Computed values

germanium, Fe at an interstitial site, at the measured lattice, charge +1, spin 3/2, about C3v symmetry, nucleus: Ge with 4 Ge at 2.45 to 2.52 Å and 1 Fe at 2.52 Å, 2.52 Å from the atom with the most spin, mean of 3 alike | HSE (remark: the isotropic part lacks core polarization) | isotropic ⁷³Ge hyperfine coupling a: -1.06 MHz | axial ⁷³Ge hyperfine coupling b (A∥ = a + 2b): 0.46 MHz